Calculated properties

Formula & Symmetry & Case & Method & Compression modulus [GPa] \\
\hline
B4CoNb3 & Immm & - & GGA-PBE & 241 \\
La4O4Se3 & Amm2 & - & r²SCAN & 81 \\
Ba4Nb2O9 & Cm & - & r²SCAN & 81 \\
In5IrLa & P4/mmm & - & r²SCAN & 77 \\
Al2NiRu & Fm-3m & - & r²SCAN & 200 \\
metatelluric acid & P21/c & - & r2SCAN+rVV10 & 62 \\
ReNi2 & P63/mmc & - & r²SCAN & 306 \\
PbYbZn & P63mc & - & r²SCAN & 52 \\
B2MoRe2W & Fmm2 & - & r²SCAN & 364 \\
NaCoGeO4 & P-1 & no spin & r²SCAN & 105 \\
TiNb2B4 & Immm & - & GGA-PBE & 261 \\
LiRhTe4 & P21/c & - & r²SCAN & 52 \\